First-principles data

CoNb<sub>4</sub>P (#124), B<sub>P</sub>, substituted fraction x = 1/4 / r2SCAN meta-GGA / substitutional energy 1.07 eV
ZnCaTeO<sub>5</sub> (#15), Va<sub>Zn</sub><sup>×</sup>, vs. pure elements, 32 atoms/cell / r2SCAN meta-GGA / formation energy 6.81 eV
W<sub>2</sub>NbS<sub>3</sub>Te<sub>3</sub> (#8), sheet, 2 layers thick / rev-vdW-DF2 (remark: doubtful) / work function 4.99 eV
GaNi<sub>2</sub>Zr, (110) film, film thickness ~8 Å / DFT-LDA / work function 4.08 eV
CuAuV<sub>4</sub>C<sub>2</sub> (#187), Zn<sub>Cu</sub>, substituted fraction x = 1/4 / HSE06 hybrid DFT / substitutional energy -0.62 eV
Ag2Al2SeS3 (C2) / PET-OMat-S (machine-learned potential) / formation energy from the elements -0.73 eV atom⁻¹
LiNbO3-type ZnGeO<sub>3</sub>, Cu<sub>Zn</sub>, substituted fraction x = 1/8 / PBEsol+SOC / net μ<sub>spin</sub> per cell 0.996 Bohr magnetons / largest atomic spin magnetic moment 0.612 Bohr magnetons / magnitude of the largest atomic orbital magnetic moment 0.150 Bohr magnetons
TlBaAs(11-20) (#156), d<sub>slab</sub> = 6.9 Å / r2SCAN+D4 / IP 3.35 eV